Computed values

PBEsol predicts that Y6C3SeS2 [C2/m] has a bulk modulus B of 109 GPa. PET-MAD-S 1.6 (machine-learned potential) gives B1 Ga3 P4 [Amm2] a bulk modulus B of 93 GPa. MACE-MPA-0 (machine-learned potential) gives MnNiCu2 [I-4m2] a bulk modulus B of 144 GPa. PET-OMat-S (machine-learned potential) gives RuRh3Au4 intermetallic [C222] a bulk modulus B of 174 GPa. GFN1-xTB (tight binding) predicts that Ge12 Pb1 Si3 [P3m1] has a bulk modulus B of 66 GPa. PET-MAD-S 1.6 (machine-learned potential) gives Mg1 Pb3 S3 Se1 [R3m] a bulk modulus B of 58 GPa. PET-OMAD-S (machine-learned potential) gives yttrium orthoniobate [P2/c] a bulk modulus B of 155 GPa. PET-OMAD-S (machine-learned potential) predicts that SnSi6C7 [R3m] has a bulk modulus B of 197 GPa. HSE06 predicts that Ti2Zn intermetallic [P63/mmc] (remark: doubtful: a missing or small moment may come from starting with too little spin, or none) has a bulk modulus B of 121 GPa. PET-OMat-S (machine-learned potential) gives rhodium copper tin silicide (Rh6Cu3SnSi2) [Immm] a bulk modulus B of 202 GPa. PET-MAD-S 1.6 (machine-learned potential) gives Cd1 Se2 Te2 Zn3 [P3m1] a bulk modulus B of 48 GPa. EAM (force field) gives PdPt5Ag2 intermetallic [Immm] a bulk modulus B of 248 GPa. SevenNet-0 (machine-learned potential) predicts that Y2OS2 [Ibam] has a bulk modulus B of 87 GPa. PBEsol predicts that platinum copper boride (Pt2CuB) [Imma] has a bulk modulus B of 200 GPa. MACE-MPA-0 (machine-learned potential) gives As2 C2 Hf1 Zr3 [P3m1] a bulk modulus B of 140 GPa. PBEsol predicts that As1 F6 Ni1 Rb1 [P3] has a bulk modulus B of 29 GPa.